First-principles data

[r2SCAN+rVV10] orthorhombic Ni2PtCo3W2 in Pmm2: formation energy = 0.10 eV/atom
[LDA] hexagonal Fe3GeTe2 in P63/mmc (remark: doubtful: it includes the strain energy of another functional's geometry): formation energy = -0.07 eV/atom
[MACE-MPA-0 (machine-learned potential)] tetragonal PbFeGe in P42/mcm: formation energy = 0.30 eV/atom
[TM] rhombohedral Cr2MnGeSe6 in R3 (remark: doubtful: it includes the strain energy of another functional's geometry): formation energy = -0.42 eV/atom
[vdW-DF-C09] orthorhombic ordered In0.25Ga0.75P0.25As0.75 in Pmm2: formation energy = -0.28 eV/atom
[MACE-MPA-0 (machine-learned potential)] orthorhombic Cu3V in Pmmn: formation energy = 0.16 eV/atom
[LAK] tetragonal InRhFeHf in P-42m (remark: doubtful: it includes the strain energy of another functional's geometry): formation energy = -0.24 eV/atom
[HSE06] orthorhombic NiRuVSi3 in Pmm2 (remark: doubtful: it includes the strain energy of another functional's geometry): formation energy = -0.43 eV/atom
[LDA] monoclinic ordered Mg0.75Hg0.25S0.25Se0.75 in Pm (remark: doubtful: it includes the strain energy of another functional's geometry): formation energy = -1.01 eV/atom
[LDA] Rb3AlF6 in I4/m (remark: doubtful: it includes the strain energy of another functional's geometry): formation energy = -3.34 eV/atom
[vdW-DF3-opt2] monoclinic Al2HgCu2S5 in Cc (remark: doubtful: it includes the strain energy of another functional's geometry): formation energy = -0.74 eV/atom
[HSE06] tetragonal Mo2CaO4 in I41/amd (remark: doubtful: it includes the strain energy of another functional's geometry): formation energy = -2.10 eV/atom
[PET-OMat-S (machine-learned potential)] In4GaAs5 in I-4: formation energy = -0.25 eV/atom
[optPBE-vdW] monoclinic Sn3Ni4Sb in C2/c (remark: doubtful: it includes the strain energy of another functional's geometry): formation energy = -0.23 eV/atom
[r2SCAN] tetragonal PtBa2LiO6 in P4/mmm: formation energy = -1.57 eV/atom
[RPA@r2SCAN] orthorhombic RuCaN3 in Cmcm: formation energy = 0.04 eV/atom
[optPBE-vdW] orthorhombic Ni3Mn3Sc5Mg in Imm2 (remark: doubtful: it includes the strain energy of another functional's geometry): formation energy = -0.12 eV/atom
[rSCAN] ZrPd6Bi in P4/mmm (remark: doubtful: it includes the strain energy of another functional's geometry): formation energy = -0.54 eV/atom
[PBEsol] TiCoPtAl in F-43m: formation energy = -0.77 eV/atom
[r2SCAN+rVV10] Ti2Nb3Cu5 in P4/mmm: formation energy = 0.03 eV/atom
[PBEsol] Mn5Pt3 in P4/mmm (remark: doubtful): formation energy = -0.17 eV/atom
[PBEsol] monoclinic URbO3Cl in P21/m: formation energy = -2.74 eV/atom
[PBEsol] monoclinic PuCs2O2F4 in C2/m: formation energy = -2.97 eV/atom
[LDA] AlYZn2 in Fm-3m: formation energy = -0.37 eV/atom
[MACE-MPA-0 (machine-learned potential)] monoclinic NiPt2Fe4Mn in Pm: formation energy = -0.12 eV/atom
[r2SCAN] tetragonal Cu5AgNb2Ti2 in P4mm: formation energy = 0.05 eV/atom
[PBEsol] tetragonal InAg2Gd2 in P4/mbm: formation energy = -0.41 eV/atom
[MACE-MPA-0 (machine-learned potential)] tetragonal ordered SrTa0.5Nb0.5NO2 in P4cc: formation energy = -2.41 eV/atom
[SevenNet-l3i5 (machine-learned potential)] monoclinic Zn2Ag2F7 in C2/m (remark: doubtful: it relaxed to a cell whose proportions differ from the given one's by over 8%): formation energy = -1.74 eV/atom
[r2SCAN] tetragonal ordered Zn0.5Cd0.5S0.25Se0.75 in P-421m: formation energy = -0.80 eV/atom
[PBEsol] rhombohedral Pb2Ir3Sc2 in R3m: formation energy = -0.45 eV/atom
[MACE-MPA-0 (machine-learned potential)] orthorhombic AuY3 in Cmcm: formation energy = -0.45 eV/atom